Calculated properties

At the r2SCAN+rVV10 level, the reaction In-O + HBr → In-Br + H-O of one molecule with one In-O bond in In2O3 (amorphous) (at a typical 2.23 Å In–O bond (attacked In with CN = 6 to O, leaving O bound to 4 In, angles 101°, 103° and 114° to the bond), final state) (remark: a learned potential made the glass; other bonds change too; the molecule falls apart with no barrier; the attacked bond doesn't fully break; the gap nearly closes, so one determinant may be unreliable) shows an internuclear distance r between the attacked indium and the leaving oxygen of 2.23 angstrom, a distance from the molecule-derived Br to the attacked In site of 2.85 angstrom, a Br(molecule)–H(transferred) distance of 3.99 angstrom and a separation between the departing oxygen and the hydrogen being transferred of 1.02 angstrom. According to HSE06 on r2SCAN geometries, Al_i migration in hafnium boride HfB2 [P6/mmm, no. 191] (remark: not checked against measurements; a hybrid on so coarse a k-mesh is unreliable in a metal) has a migration barrier in all three dimensions of 4.52 eV. According to rev-vdW-DF2, pyridine adsorbed on clean TiC(100) (molecular adsorbate, areal density 0.82 nm⁻²) (remark: the same calculation in r2SCAN+rVV10 missed its lab check) has an adsorbate binding energy Eb (more negative = stronger binding) of -0.96 eV. According to TASK on r2SCAN+rVV10 geometries, F-doped 2H-MoS2 (P63/mmc, 6.25% of S sites substituted, 2.3×10²¹ cm⁻³) (no SOC, bulk layered, periodic neutral dopants at the undoped r2SCAN+rVV10 lattice constants, m site) (remark: not checked against measurements; another form is close in energy, and other methods may prefer it; one dopant per cell can't show mixed charge states) has a free carriers per dopant in the host bands of 0.00.